Computed values

1. Au2ScSi2 (#139): HSE06 density of states within about 0.2 eV of the Fermi level 0.197 states/eV per atom, elastic constant C11 126.3 GPa, elastic constant C12 141.2 GPa, elastic constant C13 113.8 GPa, elastic constant C33 206.4 GPa, elastic constant C44 50.40 GPa
2. Ge2Si (#189): mBEEF density of states within about 0.2 eV of the Fermi level 0.448 states/eV per atom
3. ordered Ti2Ga0.5In0.5 (#187): HSE06 (remark: doubtful: the k-mesh, or the interpolation on it, may be too coarse) density of states within about 0.2 eV of the Fermi level 0.701 states/eV per atom
4. orthorhombic PtSi (Pnma), +6.75% shear strain between [010] and [100]: mTASK density of states within about 0.2 eV of the Fermi level 0.217 states/eV per atom
5. GaCoLaCa (#216): r²SCAN (remark: not the ground state) density of states within about 0.2 eV of the Fermi level 0.634 states/eV per atom, mean Fermi velocity 3.893 10⁵ m/s, spin polarisation near the Fermi level 3.72 %, largest spin moment on one atom 1.842 μB
6. Ti3Cu2 (I4/mmm), at 8 GPa: PBEsol density of states within about 0.2 eV of the Fermi level 0.986 states/eV per atom
7. InAuZr4N2 (#187): PBEsol density of states within about 0.2 eV of the Fermi level 0.523 states/eV per atom, shear modulus (Hill average) 71.73 GPa, Young's modulus (Hill average) 186.8 GPa, elastic constant C11 254.6 GPa, elastic constant C12 102.0 GPa, elastic constant C13 108.6 GPa
8. Ni2Sc2Si (#71): vdW-DF2 density of states within about 0.2 eV of the Fermi level 0.861 states/eV per atom
9. Au5Ni (#65): BLYP density of states within about 0.2 eV of the Fermi level 0.431 states/eV per atom
10. ZrHfS2Te2 (#164): rVV10+SOC density of states within about 0.2 eV of the Fermi level 0.359 states/eV per atom
11. ZnSe (#194): r²SCAN+D3(BJ) density of states within about 0.2 eV of the Fermi level 0.077 states/eV per atom
12. Nb3W5 (#6): HSE06 density of states within about 0.2 eV of the Fermi level 0.699 states/eV per atom
13. InV2N (#166): HSE03 density of states within about 0.2 eV of the Fermi level 0.730 states/eV per atom, mean Fermi velocity 3.720 10⁵ m/s
14. SnZnPbTe3 (#44): r²SCAN density of states within about 0.2 eV of the Fermi level 0.112 states/eV per atom
15. ordered Zr0.75Hf0.25Si (#6): r²SCAN+SOC density of states within about 0.2 eV of the Fermi level 0.226 states/eV per atom
16. GeSiC (#44), -1.5% uniaxial strain along [100]: r²SCAN+rVV10 density of states within about 0.2 eV of the Fermi level 0.078 states/eV per atom, energy relative to the unstrained cell 2.603 meV/atom, uniaxial stress, positive in tension -3.773 GPa